DFT results

At the HSE06 on r²SCAN+rVV10 geometries level, a free-standing (001) film of 6 cation layers cut from tetragonal (P42/nmc) HfO2 (indexed on a 3.6 × 3.6 × 5.2 Å cell, with 1 × (O replaced by NH) on each face per 25 Å² cell) (remark: not checked against measurements; it may have no barrier to the lower form; sensitive to the arrangement of H; only metastable; the k-mesh can miss a band edge) shows an ionisation energy (mean of both faces) of 6.39 eV, a mean electron affinity of the two faces of 2.08 eV and a calculated band gap (counting any surface states) of 4.3 eV.

At the one-shot HSE06 on r²SCAN+rVV10 orbitals and geometries level, a vacuum-separated ZrO2 (001) slab containing 6 cation planes and constructed from the tetragonal structure (space group P42/nmc) (indexed on a 3.6 × 3.6 × 5.2 Å cell, with 4 H2O taken up on each face per 26 Å² cell) (remark: this method missed its lab check; it may have no barrier to the lower form; some molecules are loosely bound and turn easily; sensitive to the arrangement of H; only metastable; the k-mesh can miss a band edge) shows an ionization energy from the bulk VBM averaged over both surfaces of 8.25 eV.

At the one-shot HSE06 on r²SCAN+rVV10 orbitals and geometries level, a free-standing (100)-cut slab of Pbca TiO2 (brookite) containing 6 layers of metal atoms (indexed on a 9.2 × 5.4 × 5.1 Å cell, with 1 × (O added as a peroxide) on each face per 28 Å² cell) (remark: this method missed its lab check; the k-mesh can miss a band edge) shows an ionization energy from the bulk VBM averaged over both surfaces of 8.82 eV.

According to one-shot HSE06 on r²SCAN+rVV10 orbitals and geometries, a freestanding (111)-oriented monoclinic Hf0.5Zr0.5O2 (P21/c) thin film with a thickness of 5 cation layers (Hf and Zr in alternate planes, with 6 H2O taken up on each face per 49 Å² cell) (remark: not checked against measurements; some molecules are loosely bound and turn easily; sensitive to the arrangement of H; the k-mesh can miss a band edge) has an ionization energy of the surface with the higher vacuum level of 6.89 eV, an ionization energy (IE) on the side with the lower vacuum energy of 6.85 eV, a depth of the conduction band minimum below the higher of the two surface vacuum levels of 1.27 eV, an electron affinity (E_vac − EC), lower-E_vac surface of 1.23 eV and a calculated band gap (counting any surface states) of 5.6 eV.

According to one-shot HSE06 on r²SCAN+rVV10 orbitals and geometries, a vacuum-separated ZrO2 (101) slab containing 6 cation planes and constructed from the tetragonal structure (space group P42/nmc) (indexed on a 3.6 × 3.6 × 5.2 Å cell, bare, doped with 1 Ti for Zr per 45 Å² cell, dopants in the middle layers) (remark: not checked against measurements; the k-mesh can miss a band edge) has an ionization energy of the surface with the higher vacuum level of 7.88 eV, an ionization energy (IE) on the side with the lower vacuum energy of 7.86 eV, a depth of the conduction band minimum below the higher of the two surface vacuum levels of 2.64 eV, an electron affinity (E_vac − EC), lower-E_vac surface of 2.61 eV and a calculated band gap (counting any surface states) of 5.2 eV.

At the r²SCAN+rVV10 level, a freestanding (01-12)-oriented α-Al2O3 (corundum structure, R-3c) film 8 cation layers thick (indexed on a 4.8 × 4.8 × 13.0 Å cell, at +2% biaxial strain, bare) (remark: not checked against measurements; the k-mesh can miss a band edge) shows an ionisation energy (mean of both faces) of 6.63 eV, a mean electron affinity of the two faces of 1.86 eV and a calculated band gap (counting any surface states) of 4.8 eV.

According to r²SCAN+rVV10, an unsupported (110) slab of rutile SnO2 (space group P42/mnm) containing 4 cation layers (bare) (remark: the same calculation in HSE06 missed its lab check; the k-mesh can miss a band edge) has an ionization energy from the bulk VBM averaged over both surfaces of 8.32 eV.